monoclinic CaAlSiO<sub>4</sub>F(100) in C2/c, monoclinic (O termination above O and CaAlSiF, from the bulk band edges) was studied in DFT-HSE06, where its electron affinity equals 0.90 eV.
Within r2SCAN+rVV10 with HSE06 band edges, hydrogen in an interstitial position in tetragonal ordered Mg<sub>0.75</sub>Cd<sub>0.25</sub>Te in P-4m2, tetragonal (in the growth environment that most promotes this defect) is found to have a formation energy with Fermi level at valence band top (charge +1) of 0.80 eV, a formation energy with Fermi level at valence band top (charge 0) of 2.77 eV and a formation energy with Fermi level at valence band top (charge -1) of 3.39 eV.
P on As's site in PtAs2 in Pa-3 (in the growth that favours it most) was studied in r2SCAN with HSE06 band edges, where its formation energy with Fermi level in mid gap equals 0.17 eV.
Within DFT-r2SCAN, rhombohedral YFe<sub>2</sub>O<sub>4</sub>(01-15) in R-3m, rhombohedral (Fe termination above O, O and Y) is found to have an outer atoms move out from slab middle (Fe) of -0.74 Å.